Calculated properties

crystal; space group; method; remark; result
Th7Te12; P-6; r2SCAN+rVV10; the magnetic order is undecided; "largest atomic moment 0.06 μB; magnetisation 0.00 T; size of the spin polarisation at Fermi level 18 %; lead of parallel spins over the best other order 9 meV per magnetic atom"
Ag8Hg8CoSb7Se16; P1; r2SCAN+rVV10; -; net moment 0.00 μB per atom
Ba3Sn2; P4/mbm; r2SCAN+rVV10; -; "shear modulus 13 GPa; Young's modulus 32 GPa"
Y2Bi2O7; P21; r2SCAN; -; calculated band gap 1.63 eV